DFT results

Q: What does r2SCAN meta-GGA give for hexagonal Ca<sub>6</sub>GaN<sub>5</sub> (calcium gallium nitride) (#193)?
A: The bulk-to-shear modulus ratio is 2.31, the longitudinal wave speed c<sub>L</sub> is 6.39 km s⁻¹, the S-wave velocity V<sub>S</sub> is 3.35 km s⁻¹, the average elastic wave velocity v<sub>m</sub> is 3.74 km s⁻¹, the T<sub>D</sub> is 431 K and the lower limit of lattice thermal conductivity is 1.1 W/m-K.

Task: estimate the r2SCAN+U result for KNa2NpO4 (Fmmm).
Answer: mean Bader charge on potassium atoms 0.80 e, mean Bader charge on sodium atoms 0.87 e, mean Bader charge on neptunium atoms 2.59 e and mean Bader charge on oxygen atoms -1.28 e

Q: What does r2SCAN meta-GGA give for Pb2WO5 (C2/m)?
A: The effective mass of holes in the c direction is 1.3 m0 and the b-axis hole mass m<sub>h</sub>,b is 1.7 m0.

Task: estimate the r2SCAN meta-GGA result for tetragonal CrB (I41/amd).
Answer: formation enthalpy -0.42 eV atom⁻¹
As measured, CrB (orthorhombic, Cmcm) has a formation enthalpy of -0.391 eV/atom.

Task: estimate the r2SCAN+rVV10 result for orthorhombic FrCuMgSe<sub>2</sub> (francium copper magnesium selenide) (#67).
Answer: formation enthalpy -1.08 eV atom⁻¹

Task: estimate the r2SCAN meta-GGA result for monoclinic Pd<sub>8</sub>GaBi<sub>2</sub> intermetallic (#12).
Answer: unscreened Drude ħω_p 4.22 eV, smallest principal Drude plasma energy ħω_p 4.00 eV, plasmonic quality factor −ε<sub>1</sub>/ε<sub>2</sub> at 633 nm 0.39, solar absorptance of an opaque sample 36 %, T<sub>lum</sub> (film thickness 10 nm) 26 % and width of the hyperbolic region 0.00 eV

Task: estimate the r2SCAN meta-GGA result for Sr3Ca2Mg (Cmmm).
Answer: volume 45.4 Å^3/atom

Q: What does r2SCAN+U shifted to the HSE06 gap give for monoclinic Ca<sub>2</sub>FeAl<sub>2</sub>Si<sub>3</sub>O<sub>12</sub>(OH) (#11)?
A: The photon energy hν at the 1 per micron onset of direct absorption is 3.99 eV, the computed excess of the optical onset over the energy gap is 0.25 eV, the photon energy hν at the 10 per micron onset of direct absorption is 4.98 eV, the optical absorption coefficient for vertical transitions at a wavelength of 589 nm is 0.00 per μm and the theoretical maximum power conversion efficiency of a 0.5 μm thick solar cell from direct absorption is 0.1 %.

Task: estimate the r2SCAN meta-GGA result for GaAlO3 (R32).
Answer: Al quadrupolar coupling magnitude 1.89 MHz and position of the highest-frequency peak in the aluminum NQR spectrum 0.568 MHz

Task: estimate the r2SCAN+rVV10 result for monoclinic Na<sub>2</sub>Pb<sub>3</sub>Cl<sub>8</sub> (sodium lead chloride) (#12).
Answer: m<sub>e</sub>* 0.67 m0

Q: What does r2SCAN meta-GGA give for tetragonal Ag<sub>6</sub>InSb (silver indium antimonide) (#123)?
A: The Sb quadrupolar coupling magnitude is 37.2 MHz and the position of the highest-frequency peak in the antimony NQR spectrum is 11.1 MHz.

Q: What does r2SCAN meta-GGA give for rhombohedral CaPdO<sub>3</sub> (calcium palladium oxide) (#148)?
A: The electron eff. mass (ab plane) is 3.8 m0 and the electron effective mass along the c axis is 16 m0.